Calculated properties

1. interstitial H in amorphous InGaZnO4 of low density (4.75 g/cm³), 168-atom sample no. 7: DFT (r2SCAN) (remark: a learned potential made the glass; not checked against measurements) E$_{mean}$ over all O sites − E$_{min}$ (lowest found), charge state +1 1.02 eV, standard deviation of the energy over all O sites, charge +1 0.37 eV